Compound  System  Functional  Remark  Result
SiH2 adsorbed on bare Rh(111)  coverage 1.01 per nm², intact  r2SCAN+rVV10  partly dissociated, with a bond stretched by over 18%; at best metastable, as a reacted form is lower in r2SCAN+rVV10  length of the shortest adsorbate-to-surface Si-Rh bond 2.28 Å; length of the shortest adsorbate-to-surface H-Rh bond 1.63 Å; largest Si-H bond length change upon adsorption 0.311 Å
SiH3 adsorbed on RhSi(011) (MnP type, b < a < c setting) with Si termination  -  rev-vdW-DF2  some starts fell apart, so it may be short-lived  d(Si_ads–Rh_surf), shortest 2.38 Å; d(H_ads–Rh_surf), shortest 1.80 Å; r_max(Si–H), adsorbate-internal bonds 1.65 Å